ordered AlAs0.75Sb0.25 (space group No. 8), neutral Sb_i defect, +1.2% biaxial strain in the (10-10) plane of the ordered structure, 32-atom supercell, referenced to the pure elements by r2SCAN+D4 (remark: doubtful: it includes the strain energy of another functional's geometry) => defect formation energy 3.71 eV
rutile-type cobalt fluoride, neutral V_Co defect, 24-atom simulation cell, Co-rich chemical potentials by RPBE (remark: doubtful: it includes the strain energy of another functional's geometry) => defect formation energy 1.32 eV
scandium aluminate (space group No. 161), neutral V_O defect, 40 atoms per supercell, pure elements as reference by DFT-PBE (remark: doubtful: it includes the strain energy of another functional's geometry) => defect formation energy 6.42 eV
Sc2GaAlN4 (space group No. 82), neutral V_Sc defect (site 2 of 2), 32 atoms per supercell, pure elements as reference by DFT-PBEsol => defect formation energy 9.22 eV
HfNbW2C3 (space group No. 160), neutral V_W defect (6-fold site), 28 atoms per supercell, pure elements as reference by DFT-r2SCAN => defect formation energy 2.73 eV
Sn3CGe2 (space group No. 156), neutral V_Sn defect (next to 1 C), 24 atoms per supercell, pure elements as reference by DFT-PBEsol => defect formation energy 1.78 eV
CoCuAl2 (space group No. 123), neutral Cu_Co defect, 32 atoms per supercell, pure elements as reference by PW91 (remark: doubtful: it includes the strain energy of another functional's geometry) => defect formation energy 0.89 eV
Pb3Sn3S3Te2Se (space group No. 8), neutral V_S defect (site 2 of 2), 36 atoms per supercell, pure elements as reference by DFT-PBEsol => defect formation energy 2.04 eV
ordered ZnTe0.25Se0.75 (space group No. 160), neutral V_Zn defect (site 4 of 4), 32 atoms per supercell, pure elements as reference by DFT-PBEsol (remark: doubtful) => defect formation energy 2.41 eV
gallium(III) phosphide (space group No. 166), neutral H_i defect, 28-atom simulation cell, Ga-rich chemical potentials by MACE-MPA-0 (machine-learned potential) => defect formation energy 0.31 eV
orthorhombic dinickel silicide, neutral Ni_Si defect, 24-atom simulation cell, Ni-rich chemical potentials by DFT-PBEsol => defect formation energy 0.00 eV
Re2AlB2 (space group Cmmm), neutral B vacancy, 25-atom cell, from the pure elements by DFT (LDA) => defect formation energy -0.77 eV
TaWC2 (space group No. 25), neutral W_Ta defect, 32 atoms per supercell, pure elements as reference by rev-vdW-DF2 (remark: doubtful: it includes the strain energy of another functional's geometry) => defect formation energy 0.02 eV
Hf2Zr2C3N (space group No. 166), neutral V_C defect (next to 6 Zr), 32 atoms per supercell, pure elements as reference by DFT-PBEsol => defect formation energy 1.50 eV
Bi2Te2Se (space group R3m), neutral Bi vacancy (next to 3 Se and 3 Te), 35-atom cell, from the pure elements by DFT (LDA) (remark: doubtful: it includes the strain energy of another functional's geometry) => defect formation energy 2.57 eV
manganese chromite (space group No. 109), neutral V_O defect (site 2 of 2), 28 atoms per supercell, pure elements as reference by BLYP (remark: doubtful: it includes the strain energy of another functional's geometry) => defect formation energy 4.49 eV
LaYAl2O6 (space group No. 155), neutral V_O defect (6-fold site), 40 atoms per supercell, pure elements as reference by DFT (LDA) (remark: doubtful: it includes the strain energy of another functional's geometry) => defect formation energy 6.89 eV
HfSnS2Se2 (space group Pm), neutral Se-on-Sn antisite, 24-atom cell, from the pure elements by PET-OMAD-S+D3(BJ) (machine-learned potential) => defect formation energy 1.47 eV
Si2CGe (space group No. 160), neutral C_Ge defect, 28 atoms per supercell, pure elements as reference by DFT-r2SCAN (remark: doubtful: it includes the strain energy of another functional's geometry) => defect formation energy 4.85 eV
Ge5C (space group No. 156), neutral V_C defect, 24-atom simulation cell, Ge-rich chemical potentials by DFT-r2SCAN => defect formation energy 1.01 eV
orthorhombic tungsten semicarbide, neutral V_C defect, 24-atom simulation cell, W-rich chemical potentials by DFT-PBEsol => defect formation energy 0.36 eV
W2S3Te (space group P3m1), neutral Cu interstitial, 24-atom cell, from the pure elements by DFT (LDA) (remark: doubtful: it includes the strain energy of another functional's geometry) => defect formation energy 1.82 eV
Cd6SSe5 (space group No. 8), neutral V_Cd defect (site 4 of 6), 24 atoms per supercell, pure elements as reference by DFT (LDA) (remark: doubtful) => defect formation energy 3.37 eV
hexagonal graphite (carbon), neutral V_C defect (site 1 of 2), 36 atoms per supercell, pure elements as reference by vdW-DF-cx (remark: doubtful: it includes the strain energy of another functional's geometry) => defect formation energy 7.94 eV
GaSc5N6 (space group No. 187), neutral V_Sc defect (site 3 of 3), 36 atoms per supercell, pure elements as reference by DFT-PBEsol => defect formation energy 10.18 eV
ordered Cd0.5Zn0.5Te (space group No. 156), neutral V_Te defect (next to 1 Cd and 3 Zn), 36 atoms per supercell, pure elements as reference by DFT-PBEsol => defect formation energy 2.84 eV
ordered Hf0.25Zr0.75O2 (space group No. 121), neutral V_O defect (next to 1 Hf and 1 Zr), 24 atoms per supercell, pure elements as reference by WC (remark: doubtful: it includes the strain energy of another functional's geometry) => defect formation energy 6.28 eV
Zr3Ni3Sb4 (space group No. 220), neutral V_Ni defect, 40 atoms per supercell, pure elements as reference by DFT-r2SCAN => defect formation energy 1.20 eV
SnSTe (space group No. 156), neutral H_i defect, 24 atoms per supercell, pure elements as reference by DFT (LDA) => defect formation energy 0.20 eV
TiWAl6 (space group C2/m), neutral H interstitial, 24-atom cell, from the pure elements by revPBE (remark: doubtful: it includes the strain energy of another functional's geometry) => defect formation energy 0.76 eV
Mg4GeSiO8 (space group No. 156), neutral V_Mg defect (site 2 of 2), 28 atoms per supercell, pure elements as reference by DFT-PBE (remark: doubtful: it includes the strain energy of another functional's geometry) => defect formation energy 10.34 eV
W2MoGe2Si4 (space group No. 8), neutral Mo_Ge defect (next to 3 Ge, 3 Mo, 2 Si and 2 W), 27 atoms per supercell, pure elements as reference by r2SCAN+SOC (remark: doubtful: it includes the strain energy of another functional's geometry) => defect formation energy 2.53 eV